DFT results

We ran DFT-r2SCAN on Sn at the Σ7 (21-30)[0001] symmetric tilt grain boundary in hcp Ru (substituting on the most open Ru site, one solute atom per 0.61 nm²) (remark: this method missed its lab check) and found that its dopant or impurity segregation energy, bulk Ru substitutional site as zero (negative if trapped) is -1.57 eV.

We ran DFT-r2SCAN on Ni at the coincidence interface of Ru(0001) with β-Si3N4(0001) (one solute atom per 1.58 nm², matched at 25:3 surface cells, rotated by 30°, Si3N4 strained by 2.6% and 2.6%) (remark: not checked against measurements; an idealized interface, with no sites tried inside the Si3N4) and found that its energy change on moving the solute from a substitutional site in bulk Ru to the most stable segregation site is -0.92 eV.

When titanium at the coincidence-lattice interface between Ru(0001) and the Ta-terminated (0001) face of WC-type TaN (one solute per 1.01 nm² of interface, lattice-matched at 16:13 surface cells with a 13.9° twist, mismatch strain of 2.2% and 2.2% taken up by TaN) is calculated with DFT-PBEsol (remark: not checked against measurements; an idealized interface, with no sites tried inside the TaN), the energy change on moving the solute from a substitutional site in bulk Ru to the most stable segregation site is -0.21 eV.